According to PBEsol, a (0 1 0) slab of BaPd in #63 has a vacuum work function of 2.11 eV.
According to r²SCAN+U+rVV10, a (0 0 1) slab of Cu17O18 in #2 has a vacuum work function of 6.58 eV.
According to r2SCAN, a (10-11) slab of Ni3Al2Si3 in #166 (spin-restricted) has a vacuum work function of 4.86 eV.
According to r2SCAN, a (1 0 1) slab of CoAl3 in #62 (spin-restricted) has a vacuum work function of 3.78 eV.
At the r2SCAN level, the (0001) surface of Cs2La6Ge5Se7 in P-62m shows a vacuum work function of 1.55 eV.
According to r2SCAN, a (10-10) slab of ordered Ge0.25Si0.75 in #164 has a vacuum work function of 4.74 eV.
At the r2SCAN level, the (010) surface of Cu4Te5S in Pmmn shows a vacuum work function of 4.66 eV.
At the r²SCAN+D4 level, a (11-22) slab of AgTe in #164 shows a vacuum work function of 4.84 eV.
At the r2SCAN level, a (0001) slab of Ti7Ga4B8 in #187 shows a vacuum work function of 4.60 eV.
According to r2SCAN, a (1 1 0) slab of Ca2Cu2Al in #71 has a vacuum work function of 2.56 eV.
According to r2SCAN, a (1 1 0) slab of TiPd8 in #139 has a vacuum work function of 4.82 eV.
According to r2SCAN, the (11-20) surface of LiPd2Al3 in P-3m1 has a vacuum work function of 3.98 eV.